First-principles data

atomistic model 3 of SiO₂ on the (001) surface of silicon, Si atom (bonded to 1 H at 1.48 Å and 3 Si at 2.31 to 2.33 Å; bonded to the added H; 2.1 Å into the Si from the interface) at a Si vacancy with added 3 H (charge +1; 3.3 Å into the Si from the interface) in a stack
functional: r²SCAN ΔSCF on HSE06 geometries
remark: atoms' shifts narrowly missed their lab check; one small model of the interface; a final state kept from drawing electrons into an empty level; the frozen core made Si's shifts 12% too large in test molecules
Si 2p core-level shift relative to the same atom in the defect-free structure: 0.23 eV